Calculated properties

We ran r2SCAN+U+rVV10 on MnSnVO$_{6}$ [Pca2$_{1}$] (remark: the magnetic order is undecided) and found that its largest atomic moment is 4.00 μB, its magnetisation is 0.49 T and its lead of parallel spins over the best other order is 0.0 meV per magnetic atom. We ran DFT (r2SCAN) on Hf$_{3}$Nb$_{2}$Fe$_{5}$Sb$_{5}$ [Imm2] (remark: the magnetic order is undecided) and found that its largest atomic moment is 1.36 μB, its magnetisation is 0.00 T, its size of the spin polarisation at Fermi level is 0.00 % and its lead of parallel spins over the best other order is -7 meV per magnetic atom. We ran r2SCAN+U on CuB2O4 [C2/c] and found that its largest atomic moment is 0.74 μB, its magnetisation is 0.00 T and its lead of parallel spins over the best other order is -9 meV per magnetic atom.